Computed values

When an ultrathin sheet of MoWTe3S is calculated with optB88-vdW (remark: doubtful), the density of states N(E) averaged over approximately EF ± 0.4 eV is 0.272 states/eV per atom.

When bcc W is calculated with AM05, the density of states N(E) averaged over approximately EF ± 0.4 eV is 0.453 states/eV per atom.

We ran AM05 on orthorhombic AlCuAg in Imm2 and found that its density of states N(E) averaged over approximately EF ± 0.4 eV is 0.235 states/eV per atom.

We ran r2SCAN on a neutral Cu vacancy defect (Vac_Cu) in tetragonal HgCuBa2S4 in P4/mmm (supercell of 32 atoms) (remark: doubtful) and found that its density of states N(E) averaged over approximately EF ± 0.4 eV is 0.180 states/eV per atom.

We ran r²SCAN+SOC on a neutral Zr vacancy in Hf2ZrC3 in P-3m1 (24-atom cell) and found that its density of states N(E) averaged over approximately EF ± 0.4 eV is 0.281 states/eV per atom.

When orthorhombic Bi2InTl in Pmma is calculated with MS2, the density of states N(E) averaged over approximately EF ± 0.4 eV is 0.479 states/eV per atom.

When Zn substituting for Al in RuCuAl4 in P4/mmm (12.5% Zn) is calculated with optB88-vdW, the density of states N(E) averaged over approximately EF ± 0.4 eV is 0.357 states/eV per atom.

When the neutral B interstitial (B_i) in trigonal Nb3C2I in P-3m1 (supercell of 24 atoms) is calculated with PBE, the density of states N(E) averaged over approximately EF ± 0.4 eV is 0.422 states/eV per atom.

We ran PBEsol on hcp Pt in P63/mmc (remark: doubtful) and found that its density of states N(E) averaged over approximately EF ± 0.4 eV is 1.565 states/eV per atom.

When neutral antisite Sb on the In sublattice (Sb_In) in cubic In3Sb in Pm-3m (supercell of 32 atoms) is calculated with LDA, the density of states N(E) averaged over approximately EF ± 0.4 eV is 0.477 states/eV per atom.

We ran PBEsol on the neutral H interstitial (H_i) in orthorhombic Mo4WTaP6 in Pmm2 (supercell of 24 atoms) and found that its density of states N(E) averaged over approximately EF ± 0.4 eV is 0.395 states/eV per atom.

When orthorhombic In2Cu3Ag3 in Pmm2 is calculated with PBEsol, the density of states N(E) averaged over approximately EF ± 0.4 eV is 0.302 states/eV per atom.

When the neutral C self-interstitial (C_i) in monoclinic TiHf4CN4 in Cm (supercell of 30 atoms) is calculated with LDA, the density of states N(E) averaged over approximately EF ± 0.4 eV is 0.284 states/eV per atom.

We ran PBE on rhombohedral YGdSb2 in R-3m and found that its density of states N(E) averaged over approximately EF ± 0.4 eV is 0.347 states/eV per atom, its degree of spin polarisation around EF is -46.94 % and its max. atomic spin moment ms is 6.958 Bohr magnetons.

When orthorhombic PdPtGeSi in Pmn21 is calculated with PBEsol, the density of states N(E) averaged over approximately EF ± 0.4 eV is 0.277 states/eV per atom.

When an ultrathin sheet of CoFeTe2 (biaxially strained in-plane by +0.75%) is calculated with RPBE (remark: doubtful), the density of states N(E) averaged over approximately EF ± 0.4 eV is 0.774 states/eV per atom.

We ran r2SCAN on a Ga dopant on a Pb site (Ga_Pb) (site 2 of 2) in trigonal Pb2Ge5Si5 in P3m1 (1 in every 6 substituted) and found that its density of states N(E) averaged over approximately EF ± 0.4 eV is 0.078 states/eV per atom.

We ran revPBE on Ti2NbAl9 in P-1 and found that its density of states N(E) averaged over approximately EF ± 0.4 eV is 0.359 states/eV per atom.

When a neutral Cu vacancy defect (Vac_Cu) (site 1 of 6) in trigonal Cu6SeS5 in P3m1 (supercell of 36 atoms) is calculated with r2SCAN, the density of states N(E) averaged over approximately EF ± 0.4 eV is 0.371 states/eV per atom.

We ran PBE on a Sn dopant on a Ti site (Sn_Ti) (next to 3 C and 3 N) in trigonal Ti3CN2 in P-3m1 (1 in every 12 substituted) and found that its density of states N(E) averaged over approximately EF ± 0.4 eV is 0.366 states/eV per atom.

We ran vdW-DF-cx on D019 WCo3 in P63/mmc and found that its density of states N(E) averaged over approximately EF ± 0.4 eV is 0.855 states/eV per atom, its degree of spin polarisation around EF is -3.25 % and its max. atomic spin moment ms is 0.188 Bohr magnetons.

When a Ti dopant on a vanadium site (Ti_V) (6-fold site) in tetragonal V3B2 in P4/mbm (1 in every 18 substituted) is calculated with PBEsol, the density of states N(E) averaged over approximately EF ± 0.4 eV is 0.433 states/eV per atom.

When α-Ti3C2Si is calculated with r2SCAN, the density of states N(E) averaged over approximately EF ± 0.4 eV is 0.288 states/eV per atom.

We ran PBE on an Au dopant on a Pt site (Au_Pt) in NiAs-type PtSb in P63/mmc (1 in every 16 substituted) and found that its density of states N(E) averaged over approximately EF ± 0.4 eV is 0.490 states/eV per atom.